HSE06 gives a neutral missing Fe atom in tetragonal Al4CoFe2 [I4/mmm, no. 139] (vs. pure elements, 28 atoms/cell) (remark: doubtful: it includes the strain energy of another functional's geometry) a defect formation energy of -0.14 eV. r2SCAN predicts that trigonal Si2GeSn [P-3m1, no. 164] has a cell parameter a of 4.080 Å and a lattice constant c of 13.43 Å. MS-PBEl gives FrInO2 [I-42d] (remark: doubtful: it includes the strain energy of another functional's geometry) an E_f of -1.36 eV/atom. PBEsol predicts that an isolated sheet of PtZrSSe3 has a calculated largest energy gap near the Fermi level of 0.640 eV and a calculated highest occupied to lowest unoccupied eigenvalue gap of 0.640 eV. r2SCAN+D3(BJ) gives Y-site Zr in monoclinic YHOS [P2_1/m, no. 11] (1/8 substitution) (remark: doubtful: it includes the strain energy of another functional's geometry) a ΔE_sub of 2.43 eV. PBEsol predicts that the (110) surface plane of tetragonal GaIr2W [P4/mmm, no. 123] (film thickness 4.0 Å) has an E_surf of 2.79 J m⁻². r2SCAN predicts that the (10-11) surface of CaIr2O6 [P-31m] (9.9 Å film) (remark: doubtful) has a net spin moment of 0.15 μB/atom. HSE06 predicts that a neutral Al self-interstitial in tetragonal Al2MgSe4 [I-4, no. 82] (vs. pure elements, 35 atoms/cell) (remark: doubtful: it includes the strain energy of another functional's geometry) has a defect formation energy of 3.31 eV. AM05 predicts that Au-site Mn (next to 9 Au and 3 Sn) in ζ′-SnAu5 (1/20 substitution) has a spin polarisation in the vicinity of the Fermi level of -15.64 % and a maximum local spin moment of 3.989 μB. HISS gives the (100) surface plane of tetragonal HgFr2F2Cl2 [I4/mmm, no. 139] (film thickness 9.9 Å) (remark: doubtful: it includes the strain energy of another functional's geometry) an E_surf of 0.16 J m⁻². r2SCAN+D3(BJ) predicts that the (010) surface of Zr2Ru3PdSi3 [Amm2] (5.4 Å film) has a density of states N(E) averaged over approximately E_F ± 0.2 eV of 0.730 states/eV per atom. PBEsol predicts that FeCuSb2Te2 [Pmc21] (remark: not the ground state) has a density of 6.192 g/cm^3, a mean nearest-neighbour (NN) spacing of 2.493 Å, a cell parameter a of 4.235 Å, a b lattice parameter of 6.059 Å, a lattice constant c of 12.92 Å and a mean interatomic distance between copper and its 4 nearest neighbouring atoms of 2.525 Å. mBEEF gives the (110) surface of Ti4RuFe3 [P4/mmm] (10.4 Å film) a density of states N(E) averaged over approximately E_F ± 0.2 eV of 0.669 states/eV per atom. rev-vdW-DF2 predicts that monoclinic SnNbTe3Se [Pm, no. 6] has a density of states N(E) averaged over approximately E_F ± 0.4 eV of 0.454 states/eV per atom. HSE06+D3(BJ) gives Te-site As (4-fold site) in monoclinic TaTe2Br2 [C2/m, no. 12] (1/16 substitution) (remark: doubtful: it includes the strain energy of another functional's geometry) a ΔE_sub of 0.34 eV. HSE06 gives monoclinic Ni6Rh3V2Ta [C2/m, no. 12] a V/N of 12.1 Å³ per atom. BEEF-vdW gives Se-site Te (next to 2 Ir and 1 Ni) in monoclinic NiIrSe4 [C2/m, no. 12] (1/24 substitution) a density of states N(E) averaged over approximately E_F ± 0.4 eV of 0.521 states/eV per atom. PBEsol gives a neutral missing Au atom in orthorhombic AuPd [Pmma, no. 51] (32-site supercell, μ_Au at the Au-rich limit) a defect formation energy of 1.58 eV. v2-sregTM gives a neutral Ag-on-Mo antisite defect in rhombohedral AlAgMo3Nb3 [R3, no. 146] (simulation box of 32 atoms) a density of states N(E) averaged over approximately E_F ± 0.4 eV of 0.917 states/eV per atom. HSE06 gives the (10-11) surface plane of trigonal NiCo [P-3m1, no. 164] (film thickness 6.2 Å) (remark: doubtful: the cells may be in different spin or electronic states, so their differences needn't come from the stated change) a net spin moment of 1.40 μB/atom. LDA gives In-site Ga in hexagonal Al2InC [P6_3/mmc, no. 194] (1/8 substitution) (remark: doubtful: it includes the strain energy of another functional's geometry) a ΔE_sub of -0.10 eV. HSE06+D3 predicts that an isolated sheet of rhombohedral InSbSeTe2 [R-3m, no. 166] (2 monolayers) has an electron affinity χ of 4.11 eV. optB88-vdW predicts that C15 Co2Zr [Fd-3m, no. 227] has a density of states N(E) averaged over approximately E_F ± 0.4 eV of 1.241 states/eV per atom. r2SCAN+rVV10 gives the (10-10) surface plane of hexagonal CoWGe [P-62m, no. 189] (film thickness 15.6 Å) a density of states N(E) averaged over approximately E_F ± 0.2 eV of 0.435 states/eV per atom, a spin polarisation in the vicinity of the Fermi level of 9.96 % and a maximum local spin moment of 1.717 μB.